Computed values

[r²SCAN] Sr2InRhO6 in P21/c, no. 14: electron effective mass along a direction 12° from [001] = 3.6 m0, effective electron mass in the b direction = 4.1 m0, me* (12° from a*) = 6.6 m0
[r²SCAN] Li2HgZnF6 in R3: electron effective mass in the ab plane = 0.56 m0, effective electron mass in the c direction = 0.57 m0